Computed values

YRe4Si2 (P42/mnm), Pb substituting for Si, 1 in 8 by BEEF-vdW => average DOS within approximately ±0.4 eV of the Fermi level 0.483 states/eV per atom
B20 CoSi (P213), Mo substituting for Co, 1 in 16 by DFT-PBEsol => substitution energy 2.0 eV
La$_{2}$Rh$_{4}$NiAs$_{3}$ (C222), Pb$_\text{As}$ (4-fold site), 1/9 substitution by AM05 (remark: doubtful: it includes the strain energy of another functional's geometry) => substitution energy 2.2 eV
Sc$_{2}$Hf$_{2}$BiAs (Imma) by DFT-HSE06 (remark: doubtful: it includes the strain energy of another functional's geometry) => E$_{f}$ -0.7 eV per atom